DFT results

La3CuSiSe7 (P63), Cu vacancy defect (Vac_Cu), in the growth that favours it most; r2SCAN+rVV10 with HSE06 band edges (remark: further charges may be stable); formation energy with the Fermi level at midgap -0.04 eV